Simulation summary

amorphous In-Ga-Zn oxide (In:Ga:Zn = 2:3:1), H atom (neighbours Ga at 1.62 Å (which has 4 O), In at 2.07 Å (6 O); nearest O at 2.35 and 2.58 Å) at an O vacancy with one H 3.4 Å away (charge 0; as H on metal; the missing O was bonded to 2 In and 2 Ga; the metals nearest to the vacant site are In at 2.2 Å, In at 2.3 Å, Zn at 2.4 Å, In at 2.7 Å and Ga at 3.2 Å)
functional: HSE06 on r2SCAN geometries
remark: not checked against measurements; a learned potential made the glass; this form is never the stable one in HSE06
isotropic ¹H hyperfine coupling: 4.1 MHz
principal ¹H hyperfine value (smallest in size): 3.2 MHz
principal ¹H hyperfine value (middle in size): 3.7 MHz
principal ¹H hyperfine value (largest in size): 5.5 MHz